Computed values

## CuGaW2O8 (C2/c)
PBEsol results
volume: 10.7 Å³ per atom